{"compound": "CdSnSe₂", "space_group": "P6₃mc", "method": "r2SCAN+rVV10", "theoretical E_gap [eV]": 0.82}
{"compound": "Al₃InP₃N", "space_group": "P3m1", "method": "GFN1-xTB (tight binding)", "remark": "without LO-TO splitting", "highest phonon wavenumber at q = 0 (without LO–TO splitting) [1/cm]": 504}